| formula | space group | system | theory | magnetic moment per atom [Bohr magnetons per atom] |
|---|---|---|---|---|
| MnCu2GeS4 | I-42m | under biaxial strain of +2% in the (001) plane | LDA | 0.6 |
| potassium iron fluoride (KFeF6) | R-3 | - | PBEsol+SOC | 0.4 |
| VHfS3Te | P3m1 | - | r²SCAN+rVV10 | 0.2 |
| VAu2 intermetallic | Cmcm | under biaxial strain of -1% in the (001) plane | HSE06 | 0.0 |
| Pt4NiCu5 intermetallic | C2/m | - | PBEsol | 0.1 |
| Sn3V2S3Se7 | P3m1 | - | r²SCAN+D3(BJ) | 0.1 |
| Co3Fe intermetallic | P6_3/mmc | - | TPSS | 1.8 |
| RhCoRu2Ni2 | Cm | at 8 GPa | PBEsol | 0.3 |
| Gd2CuO4 | I4/mmm | -1.6% uniaxial strain along [100] | r2SCAN | 2.0 |
| MnAl (manganese aluminum) | P4/mmm | - | LDA | 1.0 |
| copper iron aluminum oxide (Cu2FeAlO4) | P-3m1 | under biaxial strain of +3% in the (10-10) plane, other dimensions fixed | r2SCAN | 0.6 |
| MnTiHfSr3O9 | P3m1 | - | r2SCAN | 0.2 |